With DFT-LDA, we obtain for GeIn2S2Te2 [Imm2, no. 44] (remark: doubtful: it includes the strain energy of another functional's geometry) a ΔHf of -0.26 eV atom⁻¹.
With SevenNet-0 (machine-learned potential), we obtain for Sc4GaN5 (scandium gallium nitride) [Immm, no. 71] a ΔHf of -1.59 eV atom⁻¹.
Calculations on LaLuAl2O6 [R32] with DFT (PBE) yield a ΔHf of -3.19 eV atom⁻¹.
With DFT (PBE), we obtain for SnGe2Te3 [I4/mmm, no. 139] a ΔHf of -0.14 eV atom⁻¹.